Computed values

Formula; Space group; Case; Functional; Remark; Result
Ti2Ni; I4/mmm; on the lattice of Ti2Pd; DFT (r2SCAN); -; "DOS near E_F (about ±0.2 eV) 0.812 states/eV per atom; avg. Fermi velocity v_F 3.380 10⁵ m/s"
RhPt; I41/amd; -; WC; -; "DOS near E_F (about ±0.2 eV) 1.742 states/eV per atom; avg. Fermi velocity v_F 3.648 10⁵ m/s"
Mo6PtGa; Pm-3; -; DFT (LDA); doubtful; DOS near E_F (about ±0.2 eV) 0.689 states/eV per atom
CoGe2Si2Zr; #160; -; DFT-PBEsol; -; "DOS near E_F (about ±0.2 eV) 0.285 states/eV per atom; arithmetic mean of the Voigt and Reuss shear moduli 70.62 GPa; Young's modulus (Voigt–Reuss–Hill average) 180.7 GPa; elastic tensor component C11 199.6 GPa; elastic tensor component C12 107.5 GPa; elastic tensor component C13 82.77 GPa"
CuInSb2; #10; on the lattice of InAuSb2; DFT-PBEsol; -; "DOS near E_F (about ±0.2 eV) 0.501 states/eV per atom; direction-averaged ω_p 6.404 eV; orientationally averaged ρλ figure of merit 11.27 10⁻¹⁶ Ω m²"
Ni2Si2Zr; #139; at 2.5 GPa; WC; -; DOS near E_F (about ±0.2 eV) 0.595 states/eV per atom
BaSn3Zn2; #191; -; DFT-PBEsol; doubtful; DOS near E_F (about ±0.2 eV) 0.369 states/eV per atom
Pd2SrZr; #123; -0.5% biaxial strain in the (001) plane; rev-vdW-DF2; -; "DOS near E_F (about ±0.2 eV) 0.666 states/eV per atom; avg. Fermi velocity v_F 3.987 10⁵ m/s; total energy per atom referenced to zero strain 0.563 meV per atom; direction-averaged in-plane stress σ_ip (positive for tension) -0.768 GPa"
B2FeMn; #38; -; DFT (LDA); -; "DOS near E_F (about ±0.2 eV) 0.680 states/eV per atom; avg. Fermi velocity v_F 2.661 10⁵ m/s; spin polarization ratio near the Fermi energy -14.64 %; largest on-site spin moment 1.717 Bohr magnetons"
Ni2AuZn3; P4/mmm; -; optB86b-vdW+SOC; -; DOS near E_F (about ±0.2 eV) 0.414 states/eV per atom
C2GeSi7; R3m; -; DFT-PBEsol; -; DOS near E_F (about ±0.2 eV) 0.165 states/eV per atom
TeV3; #221; -; MS0; -; "DOS near E_F (about ±0.2 eV) 0.733 states/eV per atom; avg. Fermi velocity v_F 3.112 10⁵ m/s"